First-principles data

Compound; Space group; Case; Method; Remark; Result
gaseous AsH2Br; -; name: bromoarsine; ωB97M-V//ωB97X-D3(BJ); -; E(cation//cation) − E(cation//neutral) -0.32 eV
wurtzite AlN; P63mc; Si_Al–V_N, in its lowest form at each charge; HSE06; not checked against measurements; "lowest of the three principal elastic dipole components, charge +1, Fermi level pinned to the VBM (positive = lattice dilation) -10.3 eV; middle of the three eigenvalues of the elastic dipole P, charge state q = +1, Fermi level pinned at the VBM, P > 0 for expansion -4.4 eV; largest principal value of the elastic dipole tensor in charge state +1 with the Fermi level at the VBM (positive for lattice expansion) 3.9 eV"
diamond cubic Si; -; Ag_Si defect, charge -1, spin 1, about C3v symmetry, nucleus: Si with 4 Si at 2.32 to 2.36 Å, 3.82 Å from the atom with the most spin, mean of 3 alike; DD-PBE0 on HSE06 geometries; "the ground state is unsure; the isotropic part lacks core polarization"; "A_iso(²⁹Si) -5.43 MHz; ²⁹Si anisotropic hyperfine parameter b (with A∥ = a + 2b) -1.19 MHz"
the gas-phase dissociative electron attachment e⁻ + GeH3(iPr) → GeH2(iPr)⁻ + H; -; -; ωB97M-V//ωB97X-D3(BJ); not checked against measurements; 0 K thermochemical threshold energy 2.04 eV
gas-phase dissociation nPrCHO → CH2CH2CHO + CH3; -; parent molecule: butanal; r2SCAN-D4//ωB97X-D3(BJ); not checked against measurements; BDE at 0 K 3.39 eV
corundum (Al2O3); -; C_Al–H_i, charge -1, spin 1/2, about C1 symmetry, nucleus: H with 1 C at 1.05 Å, part of the defect, 1.05 Å from the atom with the most spin; DD-PBE0 on HSE06 geometries; this charge is never the stable one; "isotropic component of the ¹H hyperfine tensor -23.9 MHz; ¹H dipolar hyperfine coupling T (A∥ = a_iso + 2T) 20.9 MHz; ∫(ρ↑ − ρ↓) dV over the atom's Voronoi cell 0.027 electrons"
Al on W's site in amorphous Ru46W28N26; -; mean over sites; PBEsol on r2SCAN geometries; "not checked against measurements; a learned potential made the glass; some hops end in hardly any well; only 1 site gave a value; sites were chosen for an easy hop of the host's atom"; "vacancy-mediated migration barrier into an adjacent W vacancy 0.34 eV; vacancy-hop activation energy relative to W self-diffusion (migration barrier difference minus binding energy) -1.02 eV"
wurtzite ZnO with Be on 8.33% of the cation sites; -; (0001) film at +1% biaxial strain, one quasi-random Zn44Be4O48 cell; LDA; not checked against measurements; thickness-extensional coupling factor squared, k_t² 8.8 %
wurtzite GaN:Sc with 16.7% cation substitution and Sc columns running along the c axis; -; stress-free, Ga40Sc8N48 cell; PBEsol; not checked against measurements; "static dielectric constant perpendicular to c at fixed strain 10.73; static relative permittivity εr along c at constant strain 12.27"
reaction Ru(acac)2(CO)2(g) + 1/3 CH3CH(CH3)OH(g) → Ru(s) + Hacac(g) + 1/3 CH3C(CH3)O(g) + 10/3 CH2CO(g) + 1/3 CO2(g); -; Hacac: acetylacetone (enol), acac: acetylacetonate; r2SCAN+rVV10//rev-vdW-DF2; this method missed its lab check, putting depositions too far uphill; "electronic energy of reaction 5.18 eV; Gibbs free energy change at 200 °C for gaseous reactants and products each at 1 bar 1.79 eV; Gibbs free energy change at 300 °C for gaseous reactants and products each at 1 bar 1.17 eV; Gibbs free energy change at 400 °C for gaseous reactants and products each at 1 bar 0.55 eV"
DEA reaction of an isolated Cu(OH) molecule yielding Cu⁻ and neutral OH; -; -; CCSD(T)//ωB97X-D3(BJ); not checked against measurements; 0 K thermochemical threshold energy 2.01 eV
reaction Sn(OH)(g) + e⁻ → Sn⁺(g) + OH⁻(g) + e⁻; -; -; r2SCAN-D4//ωB97X-D3(BJ); not checked against measurements; 0 K thermochemical threshold energy 9.36 eV
polar orthorhombic (Pca2_1) ZrO2, La on 3.12% of cation sites, Gd on 3.12% of cation sites, compensating O vacancies on 1.56% of O sites; -; stress-free, one quasi-random Zr30LaGdO63 cell, single domain, axis 1 the long one and 3 along the polarization as counted from fluorite; PBEsol; not checked against measurements; "elastic constant C44 77 GPa; elastic constant C55 76 GPa; elastic constant C66 106 GPa"
CO2 adsorbed on OH-terminated amorphous InGaZnO4 (6.9 OH nm⁻²); -; coverage 0.86 per nm², reacted: CHO3 (with OH from the surface, on In and Zn); ωB97M-V//r2SCAN+rVV10; "not checked against measurements; one small patch, and a learned potential made the glass; the surface is metastable, as it has a lower form; other products may be lower"; reactive adsorption energy from the gas (negative if exothermic) -1.03 eV
complexation equilibrium [TaCl(OH)4(H2O)] + H⁺ + Cl⁻ ⇌ [TaCl2(OH)3(H2O)] + H2O in aqueous medium; -; -; ωB97M-V/SMD//B3LYP-D4 with 12 explicit outer waters; not checked against measurements, and ωB97M-V/SMD's mean absolute error on binding constants is 1.8 log units; "log K at 25 °C -4.3; standard Gibbs free energy change for the reaction at 25 °C 24.8 kJ mol⁻¹"
dissociative electron ionisation of isolated TiF4(NH3) (products: TiF4, NH3⁺, 2 e⁻); -; -; r2SCAN-D4//ωB97X-D3(BJ); not checked against measurements; 0 K thermochemical threshold energy 10.70 eV
pristine β-Si3N4(10-10); -; etch step CHF3(g) → CHF2 (on 1 N) + F (on 1 Si), with the surface's N-Si parted (CHF3 breaking its C-F bond), 1.32 nm² cell; RPBE//r2SCAN+rVV10; not checked against measurements; "initial-state adsorption energy Ead (negative for binding) -0.03 eV; relative energy of the product (separated reactants = 0) -3.67 eV"
clean (001) face of TiSi2 in the C54 structure; -; "I atom (bonded to Ti of the surface; one of 2 alike) of reacted SiH2I2 (split into SiH2 (on Si and Ti) and 2 × I (on Ti)), coverage 0.64 per nm²"; r2SCAN ΔSCF on r2SCAN+rVV10 geometries; "its lab check passed, but had no case like this; the thin slab distorts; the surface is metastable, as it has a lower form; other products may be lower"; binding energy Eb of the iodine 3d5/2 level with respect to the Fermi energy after calibration to one experimental line 618.95 eV
Pca2₁ ZrO2 with 6.25% Gd on cation sites, compensated by vacancies on 1.56% of O sites; -; (001) film at -3% biaxial strain, one quasi-random Zr30Gd2O63 cell, uniform polarization reversal through the tetragonal structure; r2SCAN+rVV10; not checked against measurements; "activation barrier for ferroelectric switching 32.5 meV per formula unit; energy of the switched state relative to the initial state, with the dopant sites unchanged 23.0 meV per formula unit; Ps = ΔP/2 along the c axis 54.5 μC/cm²"
P21/c ZrO2 co-doped with 6.25% Y and 6.25% Gd on the cation sublattice, charge-compensated by vacancies on 3.12% of O sites; -; stress-free, one quasi-random Zr28Y2Gd2O62 cell; r2SCAN+rVV10; not checked against measurements; orientationally averaged ε∞ 4.72
HfO2 (amorphous) between the (111) faces of two platinum electrodes; -; "Hf atom (bonded to 5 O at 2.02 to 2.19 Å and 2 Pt at 2.63 to 3.39 Å; 2.3 Å into the amorphous HfO2 from the electrode's outer plane) in a stack"; PBEsol ΔSCF on r2SCAN geometries; "atoms' shifts narrowly missed their lab check; one small model of the interface; the stack has a lower, rebuilt form; the oxide's binding energies are probably too high"; Hf 4f BE shift vs. HfF4(g) (solid from EF, gas from E_vac) -9.71 eV
graphite(0001) slab; -; one impact of a neutral 36 eV Ar atom, incident along the normal, aimed at a point 0.1 Å from the middle of the widest gap between the top atoms, on a line that passes 1.32 Å from C at the top and 1.36 Å from C at the top, slab at 0 K, depths below the host's highest atom, negative above it; r2SCAN molecular dynamics; one trajectory, not a mean; "depth coordinate of the projectile at time 1 fs -3.17 Å; depth coordinate of the projectile at time 5.9 fs -2.52 Å; depth coordinate of the projectile at time 10.9 fs -1.87 Å; depth coordinate of the projectile at time 16.6 fs -1.24 Å; depth coordinate of the projectile at time 19.4 fs -0.99 Å; depth coordinate of the projectile at time 37.2 fs -0.66 Å"
cleavage of the Si–H bond in Si(SiH3)F2-H (Si cluster model) by aqueous HF2⁻; -; 3 further explicit waters, etchant at 1 mol/L, associative path; PBE0-D3(BJ)/SMD//B3LYP-D4; this method missed its lab check; ΔG(separated reactants → product complex) at 25 °C -99.5 kJ mol⁻¹
NH3/MgO(100) adsorption system with a bare substrate; -; coverage 0.71 per nm², intact; rev-vdW-DF2//r2SCAN+rVV10; -; adsorbate binding energy Eb (more negative = stronger binding) -0.57 eV
4H-SiC; -; Ru_i defect, 4H polytype, charge +2, atom: C with 4 Si at 1.90 to 2.00 Å and 1 Ru at 2.22 Å, 2.2 Å from the defect; r2SCAN; -; "ground-state partial charge on carbon from Bader analysis -2.45 e; Bader charge difference Δq of C (defective minus pristine crystal) 0.28 e"
fluorinated anatase TiO2 (101) slab with 10.3 F atoms per square nanometre; -; reaction Ti(hfac)2* + 2 F* → Ti vacancy + TiF2(hfac)2(g) at a top Ti atom (originally bonded to 4 O and 2 F), 1.16 nm² cell; r2SCAN+rVV10; "not checked against measurements; a state may be metastable; crowded by its periodic images"; energy cost of releasing the etch product from the surface into the gas phase 2.44 eV
BH2Cl* → BH2* + Cl* on Mo(111); -; -; r2SCAN+rVV10//rev-vdW-DF2; the same calculation in rev-vdW-DF2 missed its lab check; "energy barrier for the surface reaction from the adsorbed initial state 0.02 eV; ETS − E(gas-phase reactant) -2.79 eV"
gas-phase dissociative ionization e⁻ + InMe(iBu) → In(iBu) + CH3⁺ + 2 e⁻; -; -; PBE0-D3(BJ)//ωB97X-D3(BJ); not checked against measurements; 0 K thermochemical threshold energy 11.16 eV
SiH2I* → SiHI* + H* on the Ni/Si-terminated NiSi(010) surface (lattice parameters b < a < c); -; -; RPBE//rev-vdW-DF2; the barrier may be too low, as DFT didn't follow the whole path; energy barrier for the surface reaction from the adsorbed initial state 0.37 eV
gaseous MoH; -; name: molybdenum monohydride; ωB97M-V//ωB97X-D3(BJ); "not checked against measurements; a ground state's spin is unsure"; "electron affinity E(optimized neutral) − E(optimized anion) 0.53 eV; anion vertical detachment energy 0.53 eV"
aqueous-phase reaction of HF with SiH2(OH)-SiF3 (Si cluster model) that breaks the Si-Si bond; -; 3 further explicit waters, etchant at 1 mol/L, associative path; LC-ωPBE-D3(BJ)/SMD//B3LYP-D4; this method missed its lab check; ΔG(separated reactants → product complex) at 25 °C -91.2 kJ mol⁻¹
gas-phase reaction SiCl3OH → SiCl2O + HCl; -; -; r2SCAN-D4//ωB97M-V; "the same calculation in ωB97M-V missed its lab check on main-group barriers; the saddle lies below the separated products"; ΔH‡ at 298 K for one step 240.7 kJ mol⁻¹